{"formula": "gaseous Sn(OMe)3", "case": "name: trimethoxotin", "xc": "ωB97M-V//ωB97X-D3(BJ)", "E(cation//cation) − E(cation//neutral) [eV]": -0.95, "E(anion, optimized) − E(anion, neutral geometry) [eV]": -0.80}
{"formula": "amorphous Si4O5N2", "case": "one NH3 molecule", "xc": "rev-vdW-DF2 on r2SCAN+rVV10 geometries", "remark": "not checked against measurements; a learned potential made the glass; in some cells a lower path may be missing, or one of the path's saddles is unconfirmed, so the barrier may be too low", "overall permeation barrier along the optimal minimum-energy path (MEP) through the glass, referenced to the isolated gas species (5-cell median) [eV]": 0.94, "median diffusion barrier over 5 cells (highest point on the lowest-barrier path through the glass, relative to the lowest-energy site) [eV]": 2.18}
{"formula": "gaseous ZnCl2 in the saturated vapor over solid ZnCl2", "case": "framework structure, space group Pna21, 4 formula units per primitive cell", "xc": "r2SCAN+rVV10//rev-vdW-DF2", "remark": "the same calculation in rev-vdW-DF2 missed its lab check on differences between like compounds; melting and decomposition are ignored", "gas-phase mole fraction at the 1 Torr saturation temperature": 0.98}
{"formula": "aniline adsorbed on hydroxylated β-Ga2O3(010), with 5.8 terminal OH and 5.8 bridging OH per nm²", "case": "coverage 0.73 per nm², intact", "xc": "RPBE-D3//r2SCAN+rVV10", "remark": "not checked against measurements", "adsorption energy (negative if bound) [eV]": -1.04}